Formula  Symmetry  Method  Result  experiment
SbTeSe3  P21/m  vdW-DF-cx  calculated density 5.56 g/cm3; formation energy with respect to competing phases 103 meV atom⁻¹; DOS(EF) 0.35 per eV per atom  -
Cu6FeO8  Fm-3m  r²SCAN+U  calculated density 5.05 g/cm3; formation energy with respect to competing phases 80 meV atom⁻¹; DOS(EF) 0.01 per eV per atom  -
BaAl4S7  Pmn21  r²SCAN  calculated density 2.82 g/cm3; formation energy with respect to competing phases -1 meV atom⁻¹; cohesive energy 4.62 eV atom⁻¹  -
Fe5Co4Ge  R-3m  r²SCAN  calculated density 8.52 g/cm3; formation energy with respect to competing phases 8 meV atom⁻¹; cohesive energy 4.79 eV atom⁻¹; DOS(EF) 0.24 per eV per atom  -
CuTaF6  R-3  r²SCAN+rVV10  calculated density 5.65 g/cm3; formation energy with respect to competing phases 61 meV atom⁻¹; cohesive energy 5.14 eV atom⁻¹  -
YVO3  Pnma  r²SCAN+U  calculated density 5.53 g/cm3  -
Ra3In2O5F2  I4/mmm  r²SCAN  calculated density 8.12 g/cm3; formation energy with respect to competing phases -2 meV atom⁻¹; cohesive energy 4.80 eV atom⁻¹  -
Mn2Pd7Sn3  I4/mmm  r²SCAN  calculated density 10.32 g/cm3; formation energy with respect to competing phases 19 meV atom⁻¹; cohesive energy 4.26 eV atom⁻¹; DOS(EF) 0.38 per eV per atom  -
Pb15TiO17  Pmm2  r²SCAN+rVV10  calculated density 9.25 g/cm3; formation energy with respect to competing phases 5 meV atom⁻¹; cohesive energy 4.49 eV atom⁻¹  -
wurtzite manganese monoxide  P63mc  r²SCAN  calculated density 4.58 g/cm3; formation energy with respect to competing phases 8 meV atom⁻¹; cohesive energy 4.94 eV atom⁻¹  MnO (Fm-3m): cohesive energy 219 kcal/mol (six-coordinate structure); MnO (manganosite, Fm-3m): density 5.4 g/cm³
Ag2F3  R-3c  r²SCAN  calculated density 5.94 g/cm3; formation energy with respect to competing phases 54 meV atom⁻¹; cohesive energy 2.87 eV atom⁻¹; DOS(EF) 0.60 per eV per atom  -
magnesium antimonate  C2/m  r²SCAN  calculated density 5.44 g/cm3; formation energy with respect to competing phases 210 meV atom⁻¹; cohesive energy 4.39 eV atom⁻¹  MgSb2O6 (bystromite, P42/mnm): density 5.7 g/cm³
BaMnSnS4  Fdd2  r²SCAN+rVV10  calculated density 3.85 g/cm3; formation energy with respect to competing phases 7 meV atom⁻¹; cohesive energy 4.35 eV atom⁻¹  density 3.81 g/cm³ (orthorhombic, X-ray density)
SiI2Br  Pnma  r²SCAN+rVV10  calculated density 3.85 g/cm3; formation energy with respect to competing phases 7 meV atom⁻¹; cohesive energy 2.82 eV atom⁻¹  -
nickel(II) oxalate  P21/c  r²SCAN+U  calculated density 3.54 g/cm3; formation energy with respect to competing phases 88 meV atom⁻¹  -
Ga2GeSe  I-42d  r²SCAN  calculated density 5.09 g/cm3; formation energy with respect to competing phases -6 meV atom⁻¹; cohesive energy 3.37 eV atom⁻¹  -